Computed values

WC run on wolframite-type gallium tantalate (P2/c), Hg_Ga defect, 1/4 substitution (remark: doubtful: the moment doesn't fit the electron count, so bands are partly filled on this k-mesh) finished: cell spin magnetic moment = 0.706 μ_B, maximum local spin moment = 0.149 μ_B
r²SCAN+rVV10 run on Sc2C3N6 (R-3c), Pb_Sc defect, 1/8 substitution finished: cell spin magnetic moment = 1 μ_B, maximum local spin moment = 0.158 μ_B
DFT (PBEsol) run on Tl2SeBr6 (I4/m), Se_Br^0 defect (site 1 of 2), 36-atom host supercell finished: cell spin magnetic moment = 1 μ_B, maximum local spin moment = 0.390 μ_B
r2SCAN meta-GGA run on Ca2CoCuN2 (Pmmm), Ir_Co defect, 1/4 substitution finished: cell spin magnetic moment = 0.051 μ_B, maximum local spin moment = 1.520 μ_B
r²SCAN+rVV10 run on stannite-type CZGS, Mo_Zn defect, 1/5 substitution finished: cell spin magnetic moment = 2 μ_B, maximum local spin moment = 1.036 μ_B
r2SCAN meta-GGA run on stannite copper cobalt germanium sulfide, B_Ge defect, 1/4 substitution (remark: not the ground state; doubtful: the moment doesn't fit the electron count, so bands are partly filled on this k-mesh) finished: cell spin magnetic moment = 11.99 μ_B, maximum local spin moment = 2.334 μ_B
r2SCAN meta-GGA run on thortveitite-type scandium pyrogermanate, Cd_Sc defect, 1/6 substitution finished: cell spin magnetic moment = 1 μ_B, maximum local spin moment = 0.154 μ_B
DFT (PBEsol) run on Al4TiO8 (C2/m), Ge substituting for Al (4-fold site), 1 in 12 finished: cell spin magnetic moment = 1 μ_B, maximum local spin moment = 0.316 μ_B
r2SCAN meta-GGA run on In5Ga3P4As4 (Cm), V_Ga^0 defect (site 3 of 3), 32-atom host supercell (remark: doubtful: the moment doesn't fit the electron count, so bands are partly filled on this k-mesh) finished: cell spin magnetic moment = 1.116 μ_B, maximum local spin moment = 0.203 μ_B
DFT (PBEsol) run on Ag2GeS3 (Cm), Be substituting for Ge, 1 in 6 (remark: doubtful) finished: cell spin magnetic moment = 0.191 μ_B, maximum local spin moment = 0.019 μ_B
r²SCAN+D3(BJ) run on Sn4GeSSe9 (P1), S_i^0 defect, 30-atom host supercell (remark: doubtful) finished: cell spin magnetic moment = 0.244 μ_B, maximum local spin moment = 0.044 μ_B
DFT (PBEsol) run on In4GaN5 (R3m), V_N^0 defect (site 1 of 5), 30-atom host supercell (remark: doubtful) finished: cell spin magnetic moment = 0.250 μ_B, maximum local spin moment = 0.018 μ_B
r²SCAN+rVV10 run on In3Se4 (R-3m), Ni substituting for In (3-fold site), 1 in 12 (remark: doubtful) finished: cell spin magnetic moment = 1.751 μ_B
DFT (PBEsol) run on namansilite (NaMnSi2O6), V_O^0 defect (site 1 of 3), 40-atom host supercell finished: cell spin magnetic moment = 16 μ_B, maximum local spin moment = 3.531 μ_B
DFT (PBEsol) run on Ga3AlP4 (P3m1), Ga_P^0 defect (site 3 of 8), 48-atom host supercell (remark: doubtful) finished: cell spin magnetic moment = 0.108 μ_B, maximum local spin moment = 0.012 μ_B
optPBE-vdW run on Cd3HgTe4 (I-42m), Bi substituting for Te, 1 in 16 (remark: doubtful) finished: cell spin magnetic moment = 0.296 μ_B, maximum local spin moment = 0.069 μ_B
r²SCAN+rVV10 run on NbBr2I2 (Immm), S_I defect (site 1 of 2), 1/16 substitution finished: cell spin magnetic moment = 1 μ_B, maximum local spin moment = 0.322 μ_B
DFT (PBEsol) run on Ba2WO5 (Pnma), Ce_Ba defect (site 1 of 2), 1/8 substitution (remark: doubtful) finished: cell spin magnetic moment = 1 μ_B, maximum local spin moment = 0.880 μ_B
DFT-LDA run on γ-gallium(II) selenide (R3m), substitutional vanadium impurity at the selenium site (site 2 of 2), 1/14 substitution (remark: doubtful: the moment doesn't fit the electron count, so bands are partly filled on this k-mesh) finished: cell spin magnetic moment = 3.738 μ_B, maximum local spin moment = 2.623 μ_B
HSE06 hybrid DFT run on Na2BiInSe4 (P2/m), V_Na^0 defect (site 2 of 2), 32-atom host supercell (remark: doubtful) finished: cell spin magnetic moment = 0.249 μ_B, maximum local spin moment = 0.017 μ_B
DFT (PBEsol) run on Gd6AsO8 (Cm), well-separated dopants finished: cell spin magnetic moment = 84 μ_B, maximum local spin moment = 6.853 μ_B
DFT-LDA run on NaAg2SbBr6 (R3), V_Ag^0 defect (site 2 of 2), 30-atom host supercell (remark: doubtful: the moment doesn't fit the electron count, so bands are partly filled on this k-mesh) finished: cell spin magnetic moment = 0.765 μ_B, maximum local spin moment = 0.080 μ_B
r2SCAN meta-GGA run on Mn3Fe3Ge2 (P-6m2), As_Ge defect (site 1 of 2), 1/6 substitution (remark: doubtful) finished: cell spin magnetic moment = 55.02 μ_B
r²SCAN+rVV10 run on La2CoAlO6 (R-3), Mg substituting for Co, 1 in 4 finished: cell spin magnetic moment = 13 μ_B, maximum local spin moment = 3.127 μ_B
rVV10 run on In3Ga3S2Se4 (P3m1), Cl_Se defect (site 1 of 4), 1/12 substitution (remark: doubtful) finished: cell spin magnetic moment = 0.320 μ_B, maximum local spin moment = 0.033 μ_B
DFT (PBEsol) run on Cs2LiCrI6 (P-3m1), neutral Cs vacancy, 30-atom cell (remark: doubtful: the moment doesn't fit the electron count, so bands are partly filled on this k-mesh) finished: cell spin magnetic moment = 8.25 μ_B, maximum local spin moment = 2.938 μ_B
r²SCAN+rVV10 run on chalcopyrite copper gallium telluride, Mo_Ga defect, 1/10 substitution finished: cell spin magnetic moment = 1 μ_B, maximum local spin moment = 0.823 μ_B
vdW-DF-cx run on pyrite-type lead(IV) oxide (Pa-3), Al_Pb defect, 1/16 substitution finished: cell spin magnetic moment = 1.065 μ_B, maximum local spin moment = 0.447 μ_B
MS0 run on In6Ga2PtO8 (Fm-3m), Cd_In defect, 1/12 substitution (remark: doubtful: the moment doesn't fit the electron count, so bands are partly filled on this k-mesh) finished: cell spin magnetic moment = 0.778 μ_B, maximum local spin moment = 0.097 μ_B
DFT (PBEsol) run on zinc-blende InSb (F-43m), Pd substituting for In, 1 in 16 (remark: doubtful) finished: cell spin magnetic moment = 0.128 μ_B, maximum local spin moment = 0.011 μ_B
rVV10 run on orthorhombic silicon disulfide (Ibam), Ir_Si defect, 1/16 substitution finished: cell spin magnetic moment = 1 μ_B, maximum local spin moment = 0.398 μ_B
DFT (PBEsol) run on Sc2CdSnO6 (R3), V_Cd^0 defect, 40-atom host supercell finished: cell spin magnetic moment = 2 μ_B, maximum local spin moment = 0.265 μ_B